Simulation summary

1. H transfer from adsorbed CH3NH to the Ni/Si-terminated NiSi(010) surface (unit cell with b < a < c) to give CH3N* and H*: rev-vdW-DF2 (remark: not checked against measurements) reaction energy E_rxn, non-interacting separate adsorbates -0.27 eV